Computed values

r2SCAN+rVV10 predicts that K4ZnAs2 (R-3m, #166) has a nearest neighbours (Zn–As) of 2.28 Å and a nearest neighbours (K–As) of 3.29 Å.

r²SCAN predicts that Ti6MnFe5 (Immm) has a formation energy of -0.21 eV/atom.